First-principles data

Ge on the Al site (GeAl) (site 1 of 3) in GaAl<sub>5</sub>N<sub>5</sub>P (space group #146) (1 in every 10 substituted) was studied in DFT (LDA), where its computed largest energy gap near the Fermi level equals 1.553 eV and its computed energy separation between the highest filled and lowest empty states equals 0.000 eV.
Within DFT (r2SCAN), a neutral Hf-on-Ge antisite (6-fold site) in HfGe3Si2N8 (space group C2/m) (28-atom cell) is found to have a computed largest energy gap near the Fermi level of 1.162 eV and a computed energy separation between the highest filled and lowest empty states of 1.162 eV.